Computed values

Task: estimate the PBEsol ΔSCF on r²SCAN+rVV10 geometries result for a surface Hf atom (bonded to 6 O and H; 1.4 Å below the adsorbate-free surface's top heavy atom) beside intact adsorbed SiHMe3 on pristine monoclinic HfO2(-111) (adsorbed at a surface density of 0.76 × 10¹⁴ per cm²) (remark: its lab check passed, but had no case like this; its calibration, in a metal, may not carry over; less sure for a transition metal in a compound).
Answer: Hf 4f7/2 BE (vs. E_vac of the adsorbate-free surface, one-point calibration to experiment) 21.27 eV